HSE06-D3(BJ)//r2SCAN+rVV10 predicts that the reaction PCl3(g) → PCl2* + Cl* (dissociative adsorption) at two bonded surface atoms (bare Ge and bare Ge) on otherwise H-covered Ge(110) (1.36 nm² cell) (remark: r2SCAN+rVV10 missed its lab check on barriers; a lower path may exist) has an activation barrier (from the adsorbed state) of 0.57 eV, a transition-state energy (relative to the separated reactants) of -0.18 eV, a reverse barrier of 2.31 eV and an overall barrier (largest rise from any state to a later one) of 0.57 eV.
ωB97M-V//r2SCAN+rVV10 gives the reaction O-H* + SiMe3(NMe2) + NH3 → O-SiMe3* + HNMe2 + NH3 (first ligand exchange) on α-cristobalite SiO₂(101) with single silanols (one OH per surface Si) at 4.9 per nm² (1.63 nm² surface cell) (remark: r2SCAN+rVV10 missed its lab check on barriers; the saddle covers only part of the step) an activation barrier (largest rise from a minimum to a saddle) of 0.77 eV and a reverse barrier (largest rise from a minimum to a saddle) of 1.34 eV.
HSE06-D3(BJ)//r2SCAN+rVV10 predicts that the reaction N-H* + SiH3Cl → N-SiH3* + HCl (first ligand exchange) on β-Si₃N₄(0001) functionalized with 6.0 NH₂ and 6.0 NH per square nanometer (1.50 nm² supercell) (remark: r2SCAN+rVV10 missed its lab check on barriers) has an activation barrier (from an intermediate) of 0.51 eV, a transition-state energy (relative to the separated reactants) of -0.08 eV, a reverse barrier (from an intermediate) of 0.43 eV and an overall barrier (largest rise from any state to a later one, desorption included) of 0.69 eV.
r2SCAN+rVV10 predicts that the reaction O-H* + AlMe2Cl → O-AlMe2* + HCl (first ligand exchange) on α-Al₂O₃(0001) bearing 15.3 bridging OH per nm² (hydroxylated) (1.37 nm² supercell) (remark: this method missed its lab check on barriers; a lower path may exist; the saddle may be that of another motion) has an activation barrier (from the adsorbed state) of 1.34 eV, a transition-state energy (relative to the separated reactants) of -0.71 eV, a reverse barrier (from the adsorbed products) of 0.25 eV and an overall barrier (largest rise from any state to a later one, desorption included) of 1.69 eV.
ωB97M-V//r2SCAN+rVV10 predicts that the reaction SiH4(g) + NH2* → NH(SiH3)* + H2(g) (exchange with a surface group; the molecule's Si atom gives one of its own H atoms to the leaving group, and takes the surface's) at a surface Ga atom on otherwise uncovered (101̄0) surface of GaN (neighbouring N capped by H, 1.32 nm² simulation cell) (remark: not checked against measurements; a higher saddle may lie on the way; the reference surface relaxed to a lower form; the saddle covers only a later part of the step; the surface rearranged as it relaxed) has an activation barrier (from the start of the path) of 2.97 eV and a transition-state energy (relative to the separated reactants) of 0.63 eV.
RPBE//r2SCAN+rVV10 gives the etch step (*Si)(*SiH)2Si• + XeF2(g) → (*Si)(*SiH)2SiF + XeF(g) (the dangling bond taking F from XeF2) on H-covered Si(110) with one adatom bound to each topmost Si (1.25 nm² surface cell) (remark: r2SCAN+rVV10 missed its lab check on barriers; a barrierless path may exist; semilocal DFT tends to lower or remove radicals' barriers) an activation barrier (from the adsorbed state) of 0.10 eV and a transition-state energy (relative to the separated reactants) of 0.23 eV.
HSE06-D3(BJ)//r2SCAN+rVV10 predicts that the reaction SiH3* → SiH2* + H* (decomposition of an adsorbed fragment; the group's H moves to a surface Si atom that is three or more bonds from its site) at the two atoms of one dimer (Si-SiH3 and Si-H) on otherwise clean Si(001)-2×1, with one Ge atom just under the site (2.36 nm² cell) (remark: r2SCAN+rVV10 missed its lab check on barriers; a bare dimer is flat rather than buckled in some state; a spin crossing wasn't calculated; a structure isn't fully relaxed) has an activation barrier of 1.03 eV and a reverse barrier of 0.42 eV.